Calculated properties

LAK on r2SCAN geometries predicts that a Zn atom (neighbours O at 1.87, 1.95 and 1.97 Å; nearest metal In at 2.98 Å; 2.03 Å from the defect) at an O vacancy (charge +1; the missing O was bonded to 1 In, 1 Ga and 1 Zn; nearest metals In at 1.8 Å, Zn at 2.0 Å, Ga at 2.8 Å, In at 3.6 Å and Zn at 4.0 Å) in low-density amorphous InGaZnO4 (4.75 g/cm³) (remark: not checked against measurements; a learned potential made the glass; the isotropic part lacks core polarization; this form is never the stable one in HSE06) has an isotropic HFCC of ⁶⁷Zn of 21.1 MHz, a principal ⁶⁷Zn hyperfine coupling constant of smallest magnitude of 13.0 MHz, a ⁶⁷Zn hyperfine coupling Ayy (intermediate-magnitude principal value) of 16.0 MHz and a ⁶⁷Zn hyperfine coupling Azz (largest-magnitude principal value) of 34.3 MHz.
LAK on r2SCAN geometries predicts that a Zn atom (neighbours O at 1.98, 2.00, 2.01 and 2.18 Å; nearest metal Zn at 2.71 Å; 3.96 Å from the defect) at interstitial H (charge 0; as H on metal; nearest metals Zn at 1.7 Å, Zn at 1.7 Å, Ga at 2.9 Å, Zn at 3.0 Å and Zn at 3.1 Å) in a-GaZnO (Ga:Zn = 1:5) (remark: a learned potential made the glass; the structure isn't a minimum in HSE06; the isotropic part lacks core polarization; this form is never the stable one in HSE06) has an isotropic HFCC of ⁶⁷Zn of -8.0 MHz, a principal ⁶⁷Zn hyperfine coupling constant of smallest magnitude of -7.0 MHz, a ⁶⁷Zn hyperfine coupling Ayy (intermediate-magnitude principal value) of -8.3 MHz and a ⁶⁷Zn hyperfine coupling Azz (largest-magnitude principal value) of -8.8 MHz.